Simulation summary

formula & space group & case & theory & result & lab value \\
\hline
ZrTiO4 & P2/c & (010) surface & r2SCAN+rVV10 & ionisation energy 8.31 eV & - \\
cubic TiOS & P2$_1$3, No. 198 & carriers: holes & PBEsol, with HSE06's band energies & μ$_h$ (best axis, full matrix elements) 70 cm² V⁻¹ s⁻¹; hole mobility weighted by the density-of-states effective mass to the power 3/2 120 cm² V⁻¹ s⁻¹; hole momentum relaxation time 43 fs; absolute value of the Seebeck coefficient S at p = 10¹⁸ cm⁻³ (p-type, same model) 490 uV/K; relative contribution of acoustic modes to the resistivity of holes, to the nearest 5% 10 %; hole density-of-states effective mass (HSE06 bands) 1.46 m₀ & - \\
SnGeSe2 & Pmn21 & - & r2SCAN, averaged at 300 K, over all directions & mean hole effective mass m$_h$* 0.28 m₀ & - \\
wurtzite aluminum arsenide & - & - & evGW0 from r2SCAN & minimum direct band gap (evGW0) 3.02 eV & AlAs (F-43m): smallest direct gap = 3.13 eV \\
rhombohedral Ni$_4$SiP$_7$ & R3, No. 146 & - & r2SCAN meta-GGA & net spin moment 0.00 μB/atom & - \\
AgIn5S8 & R-3m & no spin & r2SCAN meta-GGA & V/N 23.0 Å³/atom & - \\
ScAl(BO3)2 & R-3 & temperature: 300, grain: 20 & DFT (PBEsol) & maximum directional κ$_{lat}$ at T = 300 K from the phonon BTE with PBEsol force constants 19.76 W/m·K; average κ$_L$ at 300 K without isotope scattering (PBEsol, phonon BTE) 18.95 W/m·K; relative contribution of four-phonon processes to the scattering of heat-carrying modes at 300 K, from the Boltzmann transport equation with the PBEsol functional 3.0 %; mean free path at which the normalised cumulative κ$_{ph}$ reaches 0.5 at 300 K in PBEsol BTE calculations 40.4 nm; κ$_L$ along a at 300 K (PBEsol, phonon BTE) 19.76 W/m·K; κ$_L$ along b at 300 K (BTE, PBEsol) 19.76 W/m·K & - \\
tetragonal ZnBe$_2$Te$_3$ & I$\bar{4}$m2, No. 119 & - & r2SCAN+rVV10 & density ρ 5.32 g/cm³; ΔE vs. competing phases 17 meV per atom; cohesive energy per atom 3.30 eV/atom & - \\
tetragonal Sc$_2$BeC$_2$ & I4/mmm, No. 139 & - & r2SCAN meta-GGA & formation enthalpy -0.50 eV/atom & - \\
hexagonal Mg$_2$Pd & P6$_2$22, No. 180 & (10$\bar{1}$1) face & r2SCAN meta-GGA & surface formation energy 0.92 J m⁻² & - \\
Cd3Sn & R-3m & - & r2SCAN meta-GGA & net spin moment 0.00 μB/atom & - \\
rhombohedral ThMo$_6$Te$_3$Se$_5$ & R3, No. 146 & - & r2SCAN+rVV10 & V/N 22.3 Å³/atom & - \\
trigonal CuRhTe$_2$ & P$\bar{3}$m1, No. 164 & (0001) face & r2SCAN meta-GGA & surface formation energy 0.33 J m⁻² & - \\
monoclinic YBiFe$_6$(BO$_3$)$_8$ & P2, No. 3 & - & r2SCAN+U & bulk modulus B$_0$ 180 GPa & - \\
rhombohedral YInSe$_2$ & R$\bar{3}$m, No. 166 & - & HSE06 hybrid DFT & calculated minimum vertical gap between the valence and conduction bands 2.06 eV & - \\
rhombohedral PbSnTe$_2$ & R$\bar{3}$m, No. 166 & - & r2SCAN+rVV10 & density ρ 7.32 g/cm³; ΔE vs. competing phases 5 meV per atom; cohesive energy per atom 3.28 eV/atom & - \\
hexagonal YVB$_4$ & P6/mmm, No. 191 & - & r2SCAN meta-GGA & bulk modulus B$_0$ 218 GPa & - \\
trigonal SnTa$_2$O$_6$ & P$\bar{3}$1m, No. 162 & (0001) face & r2SCAN meta-GGA & ionisation energy 5.65 eV & - \\
Zr$_2$BS MAX phase & - & - & r2SCAN meta-GGA & formation enthalpy -1.38 eV/atom & - \\
orthorhombic Lu$_2$SeS$_2$ & Immm, No. 71 & temperature: 300, mass of: Se, mass: 127.6 & Boltzmann equation in r2SCAN+rVV10, with Se's mass set to 127.6 & r2SCAN Boltzmann-transport lattice thermal conductivity κ$_{lat}$ at 300 K, averaged over x, y and z, with the mass of one element artificially changed 7.31 W/m·K; r2SCAN Boltzmann-transport lattice thermal conductivity κ$_l$ along the best-conducting direction at 300 K after mass substitution on one element 9.50 W/m·K; κ$_{lat}$ along the lowest-conductivity axis (T = 300 K, BTE, r²SCAN, mass of one atomic species changed) 4.73 W/m·K; ratio of maximum to minimum directional lattice thermal conductivity at 300 K from the Boltzmann transport equation with r2SCAN and an altered atomic mass for one element 2.01; r2SCAN BTE isotope-pure κ$_{ph}$ at T = 300 K, averaged over directions, with one element assigned a different mass 7.41 W/m·K; r²SCAN BTE mode-averaged phonon linewidth normalized by frequency at 300 K with mass substitution on one element 1.46 % & - \\
cubic nickel bromate (Ni(BrO$_3$)$_2$) & Pa$\bar{3}$, No. 205 & - & r2SCAN+U & V/N 14.8 Å³/atom & - \\
CaMn2Nb3O9 & P3c1 & - & r2SCAN meta-GGA & density ρ 5.34 g/cm³; ΔE vs. competing phases 119 meV per atom; cohesive energy per atom 6.15 eV/atom; density of states at the Fermi level 0.20 per eV per atom & - \\
rhombohedral Pd$_3$TeSe$_3$ & R3m, No. 160 & spin-orbit: if heavy & the Boltzmann equation for a metal (on r2SCAN's electron-phonon coupling, with PBEsol's spin-orbit correction) & r2SCAN electron-phonon resistivity at 300 K, SOC-corrected where applicable 23.74 uOhm cm; minimum over directions of the phonon-limited resistivity ρ at 300 K (r2SCAN, with SOC correction if any) 18.74 uOhm cm; maximum-to-minimum directional resistivity ratio from r2SCAN with any spin-orbit coupling correction 2.71; electron MFP at 300 K (r²SCAN, incl. SOC correction if any) 7.5 nm; Drude relaxation time at 300 K (r2SCAN, with any spin-orbit correction) 10.8 fs; r2SCAN square-wire resistivity ρ (w = 8 nm, T = 300 K, any SOC correction included) 33.6 uOhm cm & - \\
rhombohedral CuBS & R3m, No. 160 & temperature: 300 & Boltzmann equation in r2SCAN+D4 & average lattice thermal conductivity at 300 K (r2SCAN+rVV10) 36.0 W/m·K; κ$_{lat}$ along the lowest-conductivity axis (T = 300 K, BTE, r²SCAN) 27.28 W/m·K; lattice thermal conductivity anisotropy ratio κ$_{max}$/κ$_{min}$ at 300 K (BTE, r2SCAN) 1.50; mean relative phonon linewidth at 300 K (BTE, r2SCAN) 5.61 %; fractional contribution of intermode tunnelling to κ$_{ph}$ at T = 300 K from the phonon Boltzmann equation in r2SCAN 0.32 % & - \\